Simulation summary

formula, symmetry, case, theory, result
NaSnFe2F9, C2/c, -, PBE+U, lattice constant a 7.601 Å; lattice constant b 12.43 Å; lattice constant c 7.688 Å; β of the conventional cell 95.50 °
ScHf2TaO8, I-4, +1% biaxial strain in the (001) plane, PBEsol, lowest optical phonon at the zone centre (negative if imaginary) 65.36 cm⁻¹; mean electronic relative permittivity 5.352; long-wavelength refractive index (mean over directions) 2.313; birefringence (extraordinary less ordinary index) -0.122
tetragonal ordered GaP0.4As0.6, I-4m2, "ε_[100] = +1%, uniaxial", vdW-DF-C09, mean electron mass 0.04 electron masses
orthorhombic ScInCrO5, Cmc21, -, r2SCAN, net moment 0.2 μB per atom